Simulation summary

Q: What does HSE12s give for Ti6C2N (P42/mnm)?
A: The DOS within ~0.4 eV of EF is 0.431 states/eV per atom.